DFT results

NaZnSb [#129] was studied in DFT (LDA) (remark: doubtful: it includes the strain energy of another functional's geometry), where its E$_{form}$ equals -0.3 eV/atom.
Within vdW-DF-cx, HfSn$_3$Si$_2$Ge$_2$O$_{16}$ [#25] (remark: doubtful: it includes the strain energy of another functional's geometry) is found to have an E$_{form}$ of -2.2 eV/atom.
Within PBE+D3(BJ), ZnIn$_2$Te$_2$Se$_2$ [#42] is found to have an E$_{form}$ of -0.4 eV/atom.
W4Se7Te [Pm] was studied in PBE+D3(BJ), where its E$_{form}$ equals -0.5 eV/atom.
Within DFT-PBE, Ti$_2$PdNiSi$_2$ [#26] is found to have an E$_{form}$ of -0.8 eV/atom.
Cs2PtC2 [P-3m1] was studied in LAK (remark: doubtful: it includes the strain energy of another functional's geometry), where its E$_{form}$ equals -0.3 eV/atom.
Within DFT-PBEsol, Y3InGa2N6 [Cm] is found to have an E$_{form}$ of -0.9 eV/atom.
ordered Ge$_{0.5}$Si$_{0.5}$O$_2$ [#14] was studied in DFT-r2SCAN (remark: doubtful: it includes the strain energy of another functional's geometry), where its E$_{form}$ equals -2.4 eV/atom.
Within DFT-PBE, ordered AgCl$_{0.5}$Br$_{0.5}$ [#166] (remark: doubtful: it includes the strain energy of another functional's geometry) is found to have an E$_{form}$ of -0.4 eV/atom.
In experiments on PtAl (P213), the formation enthalpy is -47.95 kcal/mol, or -1.04 eV/atom (298 K). Within PET-OMAD-S (machine-learned potential), B20 PtAl is found to have an E$_{form}$ of -1.0 eV/atom.
ordered Hf$_{0.25}$Zr$_{0.25}$Ti$_{0.5}$Si$_2$ [#8] was studied in DFT-r2SCAN, where its E$_{form}$ equals -0.6 eV/atom.
Within DFT-PBE, Cd10SeSTe8 [Pm] (remark: doubtful: it relaxed to a cell whose proportions differ from the given one's by over 8%) is found to have an E$_{form}$ of -0.5 eV/atom.
Within DFT-PBEsol, ordered Au$_2$PbAs$_{1.5}$Sb$_{0.5}$ [#8] is found to have an E$_{form}$ of 0.1 eV/atom.
Zn$_3$Sb$_2$P$_4$ [#215] was studied in RPBE, where its E$_{form}$ equals 0.2 eV/atom.
Na2LiTlTe3 [P4/mmm] was studied in DFT-PBE, where its E$_{form}$ equals -0.5 eV/atom.
Within WC, Ba$_2$CaF$_6$ [#164] (remark: doubtful: it includes the strain energy of another functional's geometry) is found to have an E$_{form}$ of -4.0 eV/atom.
Within DFT-r2SCAN, Li$_2$In$_5$Ag [#139] is found to have an E$_{form}$ of -0.2 eV/atom.
Within DFT-PBE, a sheet of Ga4Te2SeS is found to have an E$_{form}$ of -0.5 eV/atom.
Within DFT-r2SCAN, Y$_2$Bi$_3$SbO$_8$Br$_2$ [#107] is found to have an E$_{form}$ of -2.2 eV/atom.
LiAgS [I4/mmm] was studied in DFT-PBE, where its E$_{form}$ equals -0.7 eV/atom.
Within vdW-DF, a two-dimensional (2D) nanosheet of SnPtS$_4$ [#12] (1L nanosheet) is found to have an E$_{form}$ of -0.4 eV/atom.
Within DFT-PBEsol, Sc$_3$In$_2$AlN$_6$ [#12] is found to have an E$_{form}$ of -1.2 eV/atom.
LaTiSi$_2$ [#31] was studied in DFT (LDA) (remark: doubtful: it includes the strain energy of another functional's geometry), where its E$_{form}$ equals -0.7 eV/atom.
Experimentally, Ni2Si (Pnma) has a formation enthalpy of -33.6 kcal/mol, or -0.486 eV/atom (298 K). delta-Ni$_2$Si was studied in DFT-PBEsol, where its E$_{form}$ equals -0.6 eV/atom.